AlCl3 adsorbed on low-cristobalite SiO2(101) with a surface Cl density of 4.9 nm⁻², adsorbed without dissociation, 0.61/nm² by r2SCAN+rVV10 -> substrate deformation energy E_def,sub 0.12 eV, ΔE_def of the adsorbate 0.17 eV, adsorbate-surface interaction energy relative to the deformed fragments -0.90 eV, nonlocal vdW term of the adsorption energy -0.29 eV, zero-point vibrational energy difference upon adsorption 0.02 eV, highest harmonic vibrational frequency of the adsorbate 593 cm^-1